Simulation summary

DFT (r2SCAN) predicts that SOF$_{2}$ [P2$_{1}$/c, No. 14] has an electronic contribution to the dielectric constant from r2SCAN of 2.14.
DFT (r2SCAN) gives NbNaN$_{2}$ [R$\bar{3}$m, No. 166] an electronic contribution to the dielectric constant from r2SCAN of 9.21.
DFT (r2SCAN) gives Ba$_{5}$P$_{4}$ [Pnma, No. 62] an electronic contribution to the dielectric constant from r2SCAN of 8.34.
DFT (r2SCAN) gives Ba$_{5}$Sb$_{2}$O$_{2}$ [P4/mmm, No. 123] an electronic contribution to the dielectric constant from r2SCAN of 7.43.
DFT (r2SCAN) gives AuSeO$_{3}$ [P$\bar{1}$, No. 2] an electronic contribution to the dielectric constant from r2SCAN of 4.83.
DFT (r2SCAN) gives NaKS$_{3}$ [Cmc2$_{1}$, No. 36] an electronic contribution to the dielectric constant from r2SCAN of 3.91.
DFT (r2SCAN) predicts that Ti$_{3}$Y$_{2}$O$_{9}$ [Pnma, No. 62] has an electronic contribution to the dielectric constant from r2SCAN of 5.69.
DFT (r2SCAN) predicts that WZrO$_{5}$ [C2/c, No. 15] has an electronic contribution to the dielectric constant from r2SCAN of 3.38.
DFT (r2SCAN) predicts that AgKSe [P4/nmm, No. 129] has an electronic contribution to the dielectric constant from r2SCAN of 5.51.
DFT (r2SCAN) gives Ba3ZnB5O10(PO4) [Pmn2_1] an electronic contribution to the dielectric constant from r2SCAN of 2.88.
DFT (r2SCAN) predicts that AlAsO$_{3}$ [R$\bar{3}$, No. 148] has an electronic contribution to the dielectric constant from r2SCAN of 3.31.
DFT (r2SCAN) predicts that ZnCd$_{2}$Te$_{3}$ [Cc, No. 9] has an electronic contribution to the dielectric constant from r2SCAN of 7.65.
DFT (r2SCAN) predicts that GaInCu$_{2}$S$_{4}$ [I$\bar{4}$2m, No. 121] has an electronic contribution to the dielectric constant from r2SCAN of 7.91.
DFT (r2SCAN) gives In$_{5}$CuTe$_{8}$ [C2, No. 5] an electronic contribution to the dielectric constant from r2SCAN of 9.77.
DFT (r2SCAN) predicts that Sb$_{2}$AsS$_{2}$ [C2/m, No. 12] has an electronic contribution to the dielectric constant from r2SCAN of 14.57.
DFT (r2SCAN) gives ZrBiO$_{4}$ [P$\bar{1}$, No. 2] an electronic contribution to the dielectric constant from r2SCAN of 5.71.